| compound | symmetry | theory | remark | result |
|---|---|---|---|---|
| hexagonal Cu6AuSi | No. 187 | PET-MAD-S 1.6 (machine-learned potential) | - | elastic tensor component C44 46.00 GPa; Poisson's ratio from the Hill-averaged bulk and shear moduli 0.341; polycrystalline longitudinal sound velocity 4.634 km/s; polycrystalline shear wave velocity 2.276 km/s; Debye temperature from elastic constants 328.9 K |
| tetragonal AlInTe2 | No. 140 | AK13 | doubtful: the gap is so narrow that the bands may be inverted | harmonic average of the effective mass of holes over crystal directions 0.328 m_0 |